| Formula | Case | Theory | Remark | Harmonic frequency of the defect's highest localized mode with the host clamped [cm^-1] | Bader charge on that Cl atom [e] |
|---|---|---|---|---|---|
| Cl_i in a-InGaZnO4 (quench rate 3 K/ps) | charge -1, as a chloride ion, with Cl bonded to In at 2.64 Å, Ga at 2.65 Å | r²SCAN | a learned potential made the glass | 212 | -0.69 |